DFT results

tetragonal La2Ni2Ga(1 0 0) surface (P4/mbm), 10.8 Å slab
functional: DFT (r2SCAN)
work function: 2.50 eV